β-gallium oxide in No. 12, N-on-O substitution paired with an interstitial H atom, O site with 3 Ga ligands, mean bond length 1.87 Å, net spin moment 1 μB when the charge is +1 and 0 μB when it is 0, metastable geometry at charge +1 | HSE06 + one-dimensional multiphonon theory (remark: one charge is never the lowest (negative U); other routes probably dominate; such values missed their lab check badly, and real capture can be far faster) | direct multiphonon electron capture cross-section at 300 K, charge state +1: 1.4e-24 cm² | direct multiphonon electron capture cross-section at 450 K, charge state +1: 3.9e-23 cm² | nonradiative electron capture coefficient at 300 K, direct multiphonon emission, for a center initially in charge state +1: 3.2e-17 cm³/s
a-In-Zn-O (cation ratio In:Zn = 1:2), O atom (bonded to 1 In and 3 Zn; 2.93 Å from the defect) at interstitial H (charge -1; as a hydroxyl; nearest metals Zn at 2.7 Å, In at 2.7 Å, Zn at 2.8 Å, Zn at 3.1 Å and Zn at 3.1 Å) | LAK on r²SCAN geometries (remark: such values missed their lab check; a learned potential made the glass; it may ionize in a larger cell; metals trap two of the electrons, and in HSE06 such forms are almost never as stable as charge +1; includes a lasting rearrangement of the glass) | ¹⁷O quadrupolar coupling constant C_Q: 1.86 MHz
a-Ga-Zn-O (cation ratio Ga:Zn = 5:1), Ga atom (bonded to 4 O at 1.79 to 1.87 Å), defect-free, melt-quenched sample 8 | LAK on r²SCAN geometries (remark: such values missed their lab check; a learned potential made the glass; the sign means little, as η is near 1) | ⁷¹Ga NMR quadrupolar coupling parameter C_Q: -15.2 MHz
cubic ordered Ga0.25Al0.75P in No. 215, Mg-on-Ga substitution, ordered alloy, chemical potentials referenced to the elemental phases | rev-vdW-DF2 with HSE06 band edges (remark: not checked against measurements) | defect formation enthalpy with the Fermi energy at midgap: 0.20 eV | equilibrium charge state for a mid-gap Fermi level: -1 e
cubic barium stannate (BaSnO3) in No. 221, cubic perovskite, uniaxial tensile stress along [111], all other stress components zero | DFT-r2SCAN | stiffness of the softest long-wavelength acoustic mode at a tensile strain of 7.5%: 74.6 GPa | stiffness of the softest long-wavelength acoustic mode at a tensile strain of 10%: 66.3 GPa
first transition state in the aqueous oxidation of the Si-Si bond of SiH2(OH)-SiH3 (a cluster model of silicon) by H2O2 with HCl, 3 further explicit waters, etchant at 1 mol/L, its parts already together, multistep oxidation; at this point: Si-O forms and H transfer | B3LYP-D4/C-PCM | internuclear distance of the scissile Si–Si bond to the leaving group: 2.353 Å | modulus of the imaginary frequency ω_i: 460 cm^-1 | length of the forming Si–O bond: 2.614 Å | angle θ between the incipient bond and the bond to the leaving group (LG): 82 °
polar orthorhombic (Pca21) Hf0.75Zr0.25O2 with Gd on 12.5% of the cation sites and compensating vacancies on 3.12% of the O sites, stress-free, one quasi-random Hf21Zr7Gd4O62 cell, uniform polarization reversal through the tetragonal structure | DFT-r2SCAN (remark: the same calculation in r2SCAN+rVV10 missed its lab check; real films switch at far lower fields) | forward intrinsic coercive field (maximum-slope estimate from the switching path): 9.2 MV/cm | intrinsic E_c from the steepest slope of the path (backward): 2.4 MV/cm
decomposition of CH3NH* to CH3N* and H* on the Sc/Si-terminated (010) surface of ScSi indexed with c < a < b | harmonic transition-state theory on rev-vdW-DF2 (remark: this method missed its lab check on barriers) | base-10 logarithm of the forward reaction rate constant in s⁻¹ at 200 °C: -2.0 | base-10 logarithm of the forward reaction rate constant in s⁻¹ at 300 °C: 0.6 | base-10 logarithm of the forward reaction rate constant in s⁻¹ at 400 °C: 2.4 | common logarithm of the rate constant of the back reaction in s⁻¹ per site, at 300 °C and unit coverages: 3.3
bimolecular gas-phase exchange MoBr4 + SiH2I2 → MoBr3I + SiH2BrI | ωB97X-D3(BJ) | length of the new molybdenum–iodine bond in the first reaction product: 2.54 Å | Mayer bond index for the Mo-I bond formed in the first product: 1.28 | q_Mo (Hirshfeld, product 1): 0.45 e | length of the newly formed Si–Br bond in the second product: 2.20 Å | Mayer bond order of the second product's new silicon–bromine bond: 1.17 | charge on the silicon centre in the second product by Hirshfeld partitioning: 0.27 e
a-In-Ga-O (cation ratio In:Ga = 1:5), O atom (neighbours Ga at 1.86 Å (which has 4 O), Ga at 1.90 Å (5 O), Ga at 1.90 Å (5 O)), defect-free, melt-quenched sample 6 | HSE06 ΔSCF on r²SCAN geometries (remark: not checked against measurements; a learned potential made the glass) | O 1s core-level shift (CLS) from the mean O binding energy in the pristine film: 0.03 eV
cubic diamond (carbon), substitutional Tc, charge 0, spin 1/2, about D2d symmetry, nucleus: C with 4 C at 1.52 to 1.54 Å, 5.06 Å from the atom with the most spin, mean of 4 alike | r²SCAN on HSE06 geometries | N↑ − N↓ in the atom's Voronoi cell: 0.002 electrons
periclase (magnesium oxide), interstitial He atom, at the global minimum of its migration energy profile | DFT-PBEsol (remark: not checked against measurements) | Ω_rel at q = 0: 6.7 Å3
reaction Al(CH3)* → Al* + CH3* on Al/Ir-terminated IrAl(110) precovered with 9.8 Al per nm², slab cell with a surface area of 1.02 nm² | harmonic transition-state theory on rev-vdW-DF2 (remark: this method missed its lab check on clean surfaces' barriers; an adsorbed state may be short-lived; the search may have missed a lower arrangement of the layer) | base-10 logarithm of the forward reaction rate constant in s⁻¹ at 200 °C: 8.0 | base-10 logarithm of the forward reaction rate constant in s⁻¹ at 300 °C: 8.8 | base-10 logarithm of the forward reaction rate constant in s⁻¹ at 400 °C: 9.4
hydroxyl-covered (0001) face of alpha-Al2O3 with 15.3 bridged OH groups/nm², those unreacted O-H bonds that were held in place (15 per cell) around the step O-H* + Hf(MeCp)2Me(OMe) → O-Hf(MeCp)2(OMe)* + CH4, 1.4 nm² per periodic cell | finite-field PBEsol (remark: not checked against measurements; the product may have lower forms; each bond is taken as a local mode) | total IR absorption intensity of these bonds' stretches in the step's product state (E-field along the surface normal): 73 km/mol
clean InN(000-1)-(2×2) surface with In adatoms, reaction AlCH3(g) → AlCH3* (adsorption of a growth species), in-plane supercell area 1.30 nm² | HSE06-D3(BJ)//r²SCAN+rVV10 (remark: not checked against measurements; a bond of the slab itself opens) | energy of the adsorbed system relative to the separated surface and adsorbate: -6.18 eV
dissociation of adsorbed Si3H8 into adsorbed SiH3SiHSiH3 and adsorbed H on Ni-terminated δ-Ni2Si(100), axes ordered b < a < c, at a PF3 precoverage of 2.9 nm⁻², slab cell with a surface area of 1.05 nm² | harmonic transition-state theory on r²SCAN+rVV10//rev-vdW-DF2 (remark: the same calculation in rev-vdW-DF2 missed its lab check on clean surfaces' barriers; the layer rearranges into a higher form than its reference, and a lower one may exist; an adsorbate has partly split) | common logarithm of the rate constant of the back reaction in s⁻¹ per site, at 300 °C and unit coverages: 8.1
outward diffusion of N at the Si-terminated NbSi2(10-12) surface, 1.0 N atoms/nm², from its most stable site up to 2.15 Å deep to that on the surface | RPBE + harmonic transition-state theory on rescaled rev-vdW-DF2 geometries and vibrations (remark: not checked against measurements) | decadic logarithm of the 200 °C rate coefficient in s⁻¹: 8.3 | decadic logarithm of the 300 °C rate coefficient in s⁻¹: 9.1 | decadic logarithm of the 400 °C rate coefficient in s⁻¹: 9.7
alpha-quartz SiO2 in P3221, Mg on Si's site next to interstitial Li, net spin 2 μB at charge +1 and 1 μB at charge 0 | HISS (remark: the spin is unsure; this method missed its lab check) | transition level ε(+1/0) measured from the VBM: 1.79 eV | transition level ε(+1/0) measured down from the CBM: 7.18 eV
3C-silicon carbide, Li-on-Si substitution, 1 × 10^20 defects per cm^3, each with charge -1 and 2 unpaired electrons, no phonon scattering by free carriers | r²SCAN + T-matrix and Boltzmann transport (remark: this method missed its lab check on dopants that give free carriers; the defect's scattering is probably a little low; leaves out scattering by the defect's spin or reorientation; may not be converged in the phonon mesh; rough, as its electronic state depends on the k-points) | phonon thermal conductivity degradation (T = 300 K): 52 % | additional thermal resistivity at 300 K: 2.1 m K/kW
a-Ga-Zn-O (cation ratio Ga:Zn = 1:1), Zn atom (bonded to 3 O and 1 H; to 4 O without the defect; 1.95 Å from the defect) at an O vacancy holding two H (charge +2; as one H on metal and a hydroxyl; the missing O was bonded to 2 Ga and 1 Zn; nearest metals Ga at 1.8 Å, Zn at 2.2 Å, Ga at 2.9 Å, Zn at 3.1 Å and Ga at 3.2 Å) | DFT-r2SCAN (remark: such values missed their lab check; a learned potential made the glass) | C_Q (e²qQ/h) of ⁶⁷Zn: 37.5 MHz | η_Q: 0.39
Ga-on-Si substitutional defect near the amorphous SiO2/amorphous InGaZnO4 heterointerface, 5.7 Å from interface 2 in a-SiO2, coordinated by 4 O | DFT-HSE06 (remark: one site in one model; this method missed its lab check) | isotropic 17O hyperfine parameter at the most spin-polarized atom in charge state 0: -56.5 MHz
2-atom iridium cluster on oxygen-covered Mo(110) (1/2 monolayer, three-fold hollows, 2×1), most stable structure found, including reactions with the surface | r²SCAN+rVV10 (remark: this method missed its lab check; may include a change of the surface itself; it reacts with the surface, and a lower structure may well be missing) | E_b = [n E_adatom/slab − E_cluster/slab − (n − 1) E_slab]/n: 0.20 eV
a-In-Zn-O (cation ratio In:Zn = 2:1), O atom (bonded to 3 In and 1 Zn; 2.87 Å from the defect) at an O vacancy (charge +2; the missing O was bonded to 2 In and 2 Zn; nearest metals Zn at 2.1 Å, In at 2.4 Å, Zn at 2.5 Å, In at 2.7 Å and In at 3.2 Å) | LAK on r²SCAN geometries (remark: such values missed their lab check; a learned potential made the glass) | ¹⁷O quadrupolar coupling constant C_Q: 3.14 MHz
In-Ga-Zn oxide (amorphous, 1:4:1 metal atomic ratio), Ga atom (bonded to 5 O; to 4 O without the defect; 2.41 Å from the defect) at interstitial H (charge -1; as a hydroxyl; nearest metals Ga at 2.4 Å, Ga at 2.4 Å, Ga at 2.5 Å, In at 2.6 Å and Ga at 2.8 Å) | HSE06 on r²SCAN geometries (remark: such values missed their lab check; a learned potential made the glass; metals trap two of the electrons, and in HSE06 such forms are almost never as stable as charge +1; includes a lasting rearrangement of the glass) | ⁷¹Ga NMR quadrupolar coupling parameter C_Q: 17.7 MHz
surface reaction CH2CHCH_ads → CHCHCH_ads + H_ads on single-crystal Rh(100) | harmonic transition-state theory on optB88-vdW//rev-vdW-DF2 (remark: the same calculation in rev-vdW-DF2 missed its lab check on barriers) | base-10 logarithm of the forward reaction rate constant in s⁻¹ at 200 °C: 10.8 | base-10 logarithm of the forward reaction rate constant in s⁻¹ at 300 °C: 11.2 | base-10 logarithm of the forward reaction rate constant in s⁻¹ at 400 °C: 11.5 | common logarithm of the rate constant of the back reaction in s⁻¹ per site, at 300 °C and unit coverages: 8.2
oxidation by H2O2 in the presence of F⁻ in water of the Si-C bond of SiF3-CH2SiH3, a molecular model of SiC or SiCO, 3 extra waters included explicitly, relative to the preassociated etchant at 1 M, multistep oxidation path | ωB97M-V/SMD//B3LYP-D4 (remark: this method missed its lab check; in ωB97M-V/SMD it lies below a neighboring minimum, so is no barrier from that side) | Gibbs energy at 25 °C of the 2nd TS (Si–O bond formation, 2 hydrogen transfers) minus that of the separated reactants: 43.8 kJ/mol
hexagonal molybdenum phosphide (MoP) in No. 187, freestanding 0.65-nm-thick (11-20)-oriented thin film, 4-atomic-layer slab, ordered F adsorption on the top side at a coverage of 5.6 × 10¹⁴ atoms/cm² | PBEsol on rescaled r²SCAN geometries (remark: not checked against measurements) | surface binding energy per adsorbed F atom with respect to ½ F2 (negative if favourable, not ZPE-corrected): -4.01 eV
reaction Hf(CH3)2Cp2(g) + SiH3N(CH3)2(g) → HfSi(s) + 2 CpH(g) + HN(CH3)2(g) + 1/2 C2H4(g) + CH4(g) | rev-vdW-DF2 (remark: this method missed its lab check, putting depositions too far uphill) | ΔE_elec of reaction: 0.67 eV | free energy change of the reaction at 200 °C, 1 bar of each gas: -0.83 eV | free energy change of the reaction at 300 °C, 1 bar of each gas: -1.17 eV | free energy change of the reaction at 400 °C, 1 bar of each gas: -1.49 eV
Mo2C in Pbcn, dissolved In, rich limits set by the pure elements or spontaneous vacancies, ignoring other compounds | RPBE on r²SCAN geometries (remark: not checked against measurements) | equilibrium activation energy for diffusion by the interstitial mechanism, relative to its most stable site (Mo-rich limit): 5.53 eV | equilibrium activation energy for diffusion by the interstitial mechanism, relative to its most stable site (C-rich limit): 5.80 eV
heavily doped InGaZnO4 (R3m) in which 1.4×10²¹ phosphorus atoms per cm³ replace 11.1% of the gallium atoms, crystal with separate Ga and Zn layers, neutral dopants in a periodic supercell, undoped r2SCAN lattice parameters, C_s site symmetry, without SOC | HSE06 on r²SCAN geometries (remark: not checked against measurements; another form is close in energy, and other methods may prefer it) | ε_F − ε_c for the undoped host with a jellium background at matched electron concentration: 2.001 eV
gas-phase dissociative ionization e⁻ + LaCl2(OEt) → LaCl(OEt) + Cl⁺ + 2 e⁻ | B2GP-PLYP-D3(BJ)//ωB97X-D3(BJ) (remark: not checked against measurements) | 0 K thermochemical threshold energy: 18.13 eV
Zr–O bond cleavage in Zr(OH)2F-OZr(OH)3 (a cluster model of ZrO2) by HF together with H3O⁺ in aqueous solution, extra explicit H2O: 3, etchant: 1 mol/L, preassociated, pathway: metal binds incoming ligand first | ωB97M-V/SMD//B3LYP-D4 (remark: this method missed its lab check; the change with temperature is unreliable; the metal has fewer neighbors than in many solids, so may react far more easily than its film; the metal may hold too few waters; ωB97M-V's barriers on metals are below measured ones; forms with a further bridge, which can be much lower, were left out) | activation free energy at 80 °C (largest rise from the reactants or any earlier minimum): 52.7 kJ/mol | base-10 logarithm of the per-bond Eyring rate in s⁻¹ at 80 °C and a pre-associated etchant concentration of 1 mol L⁻¹: 5.1